| Crystal | Space group | Case | Functional | Calculated band gap E_g [eV] | expt. |
|---|---|---|---|---|---|
| Li13Cr5O18 | C2/c | - | r2SCAN+U | 0.6 | - |
| tetragonal Rb₂AuSn | P4̄m2 | - | HSE06 hybrid DFT | 1.2 | - |
| monoclinic NaBiO₂ | C2/c | start: r²SCAN | GW (G0W0 from r2SCAN) | 2.5 | - |
| tetragonal Ce₂SbN₂ | I4/mmm | - | r2SCAN meta-GGA | 0.0 | - |
| monoclinic Ac₂MnPdO₆ | P2₁/c | - | r2SCAN+U | 0.6 | - |
| orthorhombic OsTeSe | Pmn2₁ | - | HSE06 hybrid DFT | 1.3 | - |
| TlAlSiTe4 | I222 | - | HSE06 hybrid DFT | 1.8 | - |
| orthorhombic HfSnSe₃ | Pnma | - | HSE06 hybrid DFT | 1.3 | - |
| cubic perovskite PbGeO₃ | - | - | HSE06 hybrid DFT | 0.9 | PbGeO3 (phase not stated): optical gap 3.94 eV (powder, nanostructure, flower-like microstructures of nanorods 100-300 nm wide, optical absorption edge) |
| monoclinic CaBe₂AsP | P2/m | - | HSE06 hybrid DFT | 1.2 | - |
| tetragonal Cd₂GeSe₄ | I4̄ | - | HSEsol | 1.9 | - |
| hexagonal LiYSb | P6₃/mmc | - | HSE06 hybrid DFT | 0.0 | - |